Compound, Space group, System, Theory, Remark, Theoretical band gap [eV]
MgSb4Se7, "C2/m, #12", start: r²SCAN, GW (G0W0 from r2SCAN), -, 0.8
Sm2Se2S, "Cmcm, #63", -, hybrid DFT (HSE06), 4f levels left out, 1.1